Simulation summary

| Formula | Case | Theory | Remark | Log10 of the uptake rate on Mo(110) over that on ZrO2 (150 °C) | Log10 of the uptake rate on Mo(110) over that on ZrO2 (250 °C) | Log10 of the uptake rate on Mo(110) over that on ZrO2 (350 °C) |
|---|---|---|---|---|---|---|
| bare Mo(110) versus hydroxylated monoclinic ZrO2(-111), with 4.5 bridging OH per nm² | initial uptake of bis(acetylacetonato)dioxomolybdenum with no inhibitor, precursor at 10 Pa | transition-state theory on optB88-vdW//r²SCAN+rVV10 (no better than guessing on published processes) | r2SCAN+rVV10 missed its lab check on sticking probabilities; first steps on ideal surfaces, not a film's selectivity; this approach missed its lab check on selectivity; uptake on Mo(110) may be too high | 0.0 | 0.0 | 0.0 |